When intermetallic TiMo3 (Fm-3m) is calculated with PBEsol, the resistivity ρ at 300 K is 7.2 μΩ cm.